Computed values

We ran PBEsol on rescaled r²SCAN geometries on a free-standing (110) nanofilm (thickness 0.68 nm) of iridium [Fm3̄m, no. 225] (slab of 5 atomic layers, ordered O adlayer (9.5 atoms/nm²) on the top surface, 300 K, transport along [001]) (remark: not checked against measurements) and found that its ballistic conductance per width G/W at -0.2 eV relative to the Fermi level is 9.33 G₀/nm, its ballistic conductance per width G/W at -0.1 eV relative to the Fermi level is 7.44 G₀/nm, its ballistic conductance per width G/W at +0.1 eV relative to the Fermi level is 8.13 G₀/nm and its ballistic conductance per width G/W at +0.2 eV relative to the Fermi level is 11.2 G₀/nm. We ran PBEsol on SrTiO₃ with the perovskite structure ((110) film at +0.5% biaxial strain, space group Cc, pseudocubic axes a ≤ b, single domain at 0 K and fixed strain) (remark: the same calculation in r2SCAN+rVV10 missed its lab check; a very soft mode makes the permittivity uncertain normal to the film; functionals disagree over twofold along one direction; functionals disagree on how polar it is; the cell is polar, so this may be a frozen ferroelectric's response; omits the quantum motion that keeps real SrTiO3 non-polar) and found that its smallest principal value of the zero-frequency dielectric tensor is 106, its intermediate principal value of the static permittivity tensor is 254 and its ε_static (largest eigenvalue) is 302. We ran r²SCAN ΔSCF on HSE06 geometries on an O atom (bonded to 2 Si at 1.61 to 1.63 Å with an angle of 148°; 1.3 Å into the amorphous SiO2 from the interface at the N face (000-1) of GaN) in a stack of SiO2 on the polar faces of GaN (remark: atoms' shifts narrowly missed their lab check; one small model of the interface) and found that its oxygen 1s binding energy minus its average over the interior of the amorphous SiO₂ layer is -0.28 eV. We ran ωB97M-V//ωB97X-D3(BJ) on the dissociation of an isolated TaCl₂Br₂ molecule into TaCl₂Br and Br⁻ upon capture of a free electron (remark: not checked against measurements; a ground state's spin is unsure) and found that its thermodynamic threshold (T = 0 K) is 0.47 eV. When an O atom (bonded to 2 Ga and 1 Zn; 3.54 Å from the defect) at interstitial H (charge +1; as a hydroxyl; nearest metals Ga at 2.4 Å, Zn at 2.4 Å, Zn at 2.4 Å, Zn at 2.7 Å and Zn at 2.9 Å) in amorphous Ga-Zn-O with Ga:Zn = 1:2 is calculated with r2SCAN (remark: not checked against measurements; a learned potential made the glass; includes a lasting rearrangement of the glass; without the cell's charged background, about 0.2 eV higher per unit of positive charge; with the core hole its sign may differ), the initial-state O 1s core-level binding energy shift relative to the O average in the defect-free film is 0.24 eV and the ΔE_B(O 1s, initial state) with respect to the same site in the defect-free cell is -0.04 eV. We ran r²SCAN+rVV10 on one Sn atom on free-standing monolayer 1H-MoS2 with a 21.8° tilt boundary of pentagons and heptagons, with S-S bonds (at the transition state for passing through) (remark: the top is a crossing of two electronic states) and found that its deformation energy of the sheet is 2.93 eV. We ran HSE06 (partly with r²SCAN force constants) + T-matrix and Boltzmann transport on Sn-site Mo (Mo_Sn) in rutile tin dioxide (q = +2, without phonon-carrier scattering, orientational average) (remark: the same calculation in r2SCAN missed its lab check on dopants that give free carriers; the defect's scattering is probably a little low; the change in the bonds probably reaches beyond the atoms calculated) and found that its defect density required to reduce the lattice thermal conductivity by 10% at room temperature is 2e+19 per cm³ and its defect density required to reduce the lattice thermal conductivity by 50% at room temperature is 2.9e+20 per cm³. When Sm-substituted polar orthorhombic Hf₀.₅Zr₀.₅O₂ with Sm on 6.25% of cation sites and 1.56% of the O sites vacant to compensate it (σ = 0, single SQS configuration, Hf₁₅Zr₁₅Sm₂O₆₃) is calculated with r2SCAN (remark: not checked against measurements), the B_H is 202 GPa and the G_H is 101 GPa.